Computed values

| compound | case | theory | remark | log10 k at 100 °C (high-pressure limit, k in cm³ molecule⁻¹ s⁻¹) | log10 k at 200 °C (high-pressure limit, k in cm³ molecule⁻¹ s⁻¹) | log10 k at 300 °C (high-pressure limit, k in cm³ molecule⁻¹ s⁻¹) | log10 k at 400 °C (high-pressure limit, k in cm³ molecule⁻¹ s⁻¹) |
|---|---|---|---|---|---|---|---|
| gas-phase addition MoOCl4 + SiH3N(CH3)2 → Mo(N(CH3)2)(SiH3O)Cl4 | - | transition-state theory with Eckart tunneling on ωB97M-V//ωB97X-D3(BJ) | not checked against measurements; may be far slower at low pressure | -27.3 | -25.0 | -23.4 | -22.3 |
| vapor-phase conversion of MoO(CH3)Cl3 and Al(CH3)3 into MoO(CH3)2Cl2 and Al(CH3)2Cl by exchange of ligands | - | transition-state theory with Eckart tunneling on PW6B95-D3(BJ)//ωB97X-D3(BJ) | not checked against measurements; overstated, as the saddle lies below the reactants | -12.3 | -13.1 | -13.5 | -13.8 |
| protonolysis reaction Rh(CH2CHCH2)(CO)2 + CH3C(O)OH → Rh(CH3C(O)O)(CO)2 + CH3CHCH2 in the gas phase | - | transition-state theory with Eckart tunneling on r2SCAN-D4//ωB97X-D3(BJ) | the same calculation in ωB97M-V missed its lab check on rates; part of the path wasn't followed, so the barrier may be higher | -19.9 | -19.0 | -18.4 | -17.9 |
| gas-phase abstraction Rh(MeCp)(chd) + Cl → Rh(cyclo[C(CH2)CHCHCHCH])(chd) + HCl | chd: 1,3-cyclohexadiene | transition-state theory with Eckart tunneling on r2SCAN-D4//ωB97X-D3(BJ) | not checked against measurements; in ωB97M-V at 300 °C it's limited by collisions, so only an upper bound; a lower saddle may exist; overstated, as the saddle lies below the reactants; the pair may be trapped as a complex | -9.4 | -9.4 | -9.3 | -9.3 |